LDA+U predicts that hexagonal GeSiO4 [P6_3mc] has a calculated direct band gap of 4.194 eV.